Task: estimate the PET-OMat-S (machine-learned potential) result for MoWPd4 in Pmmn, no. 59.
Answer: Voigt–Reuss–Hill shear modulus 89.10 GPa, E_Hill 234.2 GPa, ω_max(Γ) of the simulation cell 214.2 cm-1, Poisson's ratio νH in the Hill approximation 0.314, longitudinal sound speed in the polycrystalline material 5.049 km s⁻¹ and polycrystalline transverse sound velocity 2.628 km s⁻¹